DFT results

Within transition-state theory on optB88-vdW//r2SCAN+rVV10 (no better than guessing on published processes), the initial uptake of MoOCl4 after the inhibitor acetylacetone (enol) (100 Pa; a full layer wherever it stays) on bare TiN(100) vs. amorphous SiO₂ (4.1 OH nm⁻²) (P_prec = 10 Pa) (remark: r2SCAN+rVV10 missed its lab check on sticking probabilities; first steps on ideal surfaces, not a film's selectivity; one patch of a glass that a learned potential made; the limits are for a further step that takes 1 s or no time; the slab has a lower form; this approach missed its lab check on selectivity; uptake on TiN(100) may be too high) is found to have a lower limit of log10(uptake rate on TiN(100) / uptake rate on SiO₂) at 550 °C of -4.6 and an upper end of the estimated range of log10 of the TiN(100)-to-SiO₂ uptake rate ratio at 550 °C of 2.4.